| formula | case | theory | remark | energy of the initial state relative to the neutral site alone and H2 in the gas [eV] | energy of the transition state relative to the neutral site alone and H2 in the gas [eV] | energy of the final state relative to the neutral site alone and H2 in the gas [eV] |
|---|---|---|---|---|---|---|
| regular Al–O bond, near-interface, Al<sub>2</sub>O<sub>3</sub> on In<sub>0.5</sub>Ga<sub>0.5</sub>As(001) with As termination | 1.7 Å into the amorphous Al2O3 from interface 1, the upper As-terminated (001) face of In0.5Ga0.5As against Al2O3, total charge 0, reaction: Al-O + H2 → Al-H + H-O | HISS | one path at one site in one model; may include a change elsewhere in the stack; not checked against measurements | 0.70 | 1.82 | 0.00 |